Computed values

When ZrNbSn4S6Se6 (space group P3m1) is calculated with PBE+D3(BJ) (remark: doubtful: the cell and its end members may not have kept one structure), the ΔH_mix relative to NbSn2S3Se3 (P3m1) and ZrSn2S3Se3 (P3m1) is 3.280 meV atom⁻¹.